{"compound": "MgHg2Se3", "space_group": "Cmc21", "method": "optB86b-vdW", "remark": "doubtful: the gap is so narrow that the bands may be inverted", "direction-averaged hole mass mh (harmonic mean) [mₑ]": 0.090}
{"compound": "ordered CaCu2Se0.5S1.5", "space_group": "Cm", "method": "DFT-PBEsol", "direction-averaged hole mass mh (harmonic mean) [mₑ]": 0.340, "modulus of rigidity (Hill average) [GPa]": 32.57, "VRH Young's modulus [GPa]": 86.47, "highest Γ-point phonon frequency of the simulation cell [cm^-1]": 303.9, "CaCu2S2–CaCu2Se2 mixing energy (P-3m1 endmembers as reference) [meV atom⁻¹]": 5.146, "νH": 0.328}
{"compound": "K2MgSiS4", "space_group": "I-42m", "method": "DFT-PBEsol", "direction-averaged hole mass mh (harmonic mean) [mₑ]": 1.325, "modulus of rigidity (Hill average) [GPa]": 15.71, "VRH Young's modulus [GPa]": 39.90, "elastic stiffness constant C11 [GPa]": 52.55, "elastic stiffness constant C12 [GPa]": 12.24}
{"compound": "InLi2RbBr4Cl2", "space_group": "P-1", "method": "r²SCAN+D3(BJ)-ATM", "remark": "doubtful", "direction-averaged hole mass mh (harmonic mean) [mₑ]": 1.837}
{"compound": "ZnRbAs", "space_group": "P6_3/mmc", "method": "DFT-PBEsol", "remark": "doubtful: the gap is so narrow that the bands may be inverted", "direction-averaged hole mass mh (harmonic mean) [mₑ]": 0.067}
{"compound": "Cu2YLaO4", "space_group": "P-3m1", "system": "m/n superlattice, m = 1, n = 1", "method": "DFT-PBEsol", "remark": "doubtful", "direction-averaged hole mass mh (harmonic mean) [mₑ]": 2.366}
{"compound": "Zn2Be3Se5", "space_group": "R3m", "method": "vdW-DF2", "direction-averaged hole mass mh (harmonic mean) [mₑ]": 0.398}
{"compound": "Pb4ZnS3Se2", "space_group": "I4mm", "method": "DFT-r2SCAN", "direction-averaged hole mass mh (harmonic mean) [mₑ]": 0.674}
{"compound": "LiAgTa2S6", "space_group": "R3", "method": "DFT-PBEsol", "remark": "doubtful", "direction-averaged hole mass mh (harmonic mean) [mₑ]": 0.864}
{"compound": "Cs2Ag2HfSe4", "space_group": "C222", "method": "rSCAN", "direction-averaged hole mass mh (harmonic mean) [mₑ]": 0.815}
{"compound": "ordered TiPtGe0.5Si0.5", "space_group": "R3m", "method": "DFT-PBEsol", "direction-averaged hole mass mh (harmonic mean) [mₑ]": 0.716, "modulus of rigidity (Hill average) [GPa]": 68.75, "VRH Young's modulus [GPa]": 182.2, "elastic stiffness constant C11 [GPa]": 278.8, "elastic stiffness constant C12 [GPa]": 128.0}
{"compound": "MgCd6S7", "space_group": "R3m", "method": "DFT-r2SCAN", "direction-averaged hole mass mh (harmonic mean) [mₑ]": 0.461, "modulus of rigidity (Hill average) [GPa]": 17.52, "VRH Young's modulus [GPa]": 47.93, "elastic stiffness constant C11 [GPa]": 89.65, "elastic stiffness constant C12 [GPa]": 48.24}
{"compound": "ordered Cd0.25Hg0.5Zn0.25Te", "space_group": "P3m1", "method": "v2-sregTM", "remark": "doubtful: the gap is so narrow that the bands may be inverted", "direction-averaged hole mass mh (harmonic mean) [mₑ]": 0.066}
{"compound": "ordered Mg0.5Cd0.5HOF", "space_group": "Pm", "method": "DFT-PBEsol", "remark": "doubtful", "direction-averaged hole mass mh (harmonic mean) [mₑ]": 1.864}
{"compound": "AlLaS2", "space_group": "Pmn2_1", "method": "DFT-r2SCAN", "remark": "doubtful", "direction-averaged hole mass mh (harmonic mean) [mₑ]": 0.690}
{"compound": "Ag2YInI6", "space_group": "R3", "method": "DFT-HSE06", "direction-averaged hole mass mh (harmonic mean) [mₑ]": 1.397}
{"compound": "LiLaOSe", "space_group": "P4/nmm", "method": "DFT-PBEsol", "direction-averaged hole mass mh (harmonic mean) [mₑ]": 0.583, "modulus of rigidity (Hill average) [GPa]": 39.69, "VRH Young's modulus [GPa]": 98.46, "elastic stiffness constant C11 [GPa]": 142.7, "elastic stiffness constant C12 [GPa]": 33.40}
{"compound": "AlAgSiSe4", "space_group": "I-4", "method": "DFT-r2SCAN", "direction-averaged hole mass mh (harmonic mean) [mₑ]": 0.922}
{"compound": "Al6InN7", "space_group": "R3m", "method": "DFT-r2SCAN", "direction-averaged hole mass mh (harmonic mean) [mₑ]": 0.780, "modulus of rigidity (Hill average) [GPa]": 111.7, "VRH Young's modulus [GPa]": 281.7, "elastic stiffness constant C11 [GPa]": 378.3, "elastic stiffness constant C12 [GPa]": 114.9}
{"compound": "Cd2HgBeS4", "space_group": "R3m", "method": "r²SCAN+rVV10+SOC", "direction-averaged hole mass mh (harmonic mean) [mₑ]": 0.383}
{"compound": "PbTlKI4", "space_group": "Cm", "method": "DFT-r2SCAN", "remark": "doubtful", "direction-averaged hole mass mh (harmonic mean) [mₑ]": 0.711}
{"compound": "K2NaLiCu4Se4", "space_group": "C2/m", "method": "rMS-RPBEl", "direction-averaged hole mass mh (harmonic mean) [mₑ]": 0.165}
{"compound": "ordered KInSi1.5Ge0.5O6", "space_group": "P1", "method": "DFT-HSE06", "remark": "doubtful", "direction-averaged hole mass mh (harmonic mean) [mₑ]": 3.054}
{"compound": "Sn2AgBr5", "space_group": "C2/c", "method": "DFT-r2SCAN", "direction-averaged hole mass mh (harmonic mean) [mₑ]": 1.309}